| compound | space group | theory | remark | bulk/shear modulus ratio | compressional wave velocity [km/s] | shear sound velocity [km/s] | average elastic wave velocity vm [km/s] | Debye temperature θD [K] | minimum phonon thermal conductivity [W m⁻¹ K⁻¹] |
|---|---|---|---|---|---|---|---|---|---|
| Sc2Ni2Au | P4/mbm, no. 127 | DFT (r2SCAN) | metallic, and in good metals electrons carry most of the heat | 3.05 | 4.59 | 2.19 | 2.47 | 291 | 0.79 |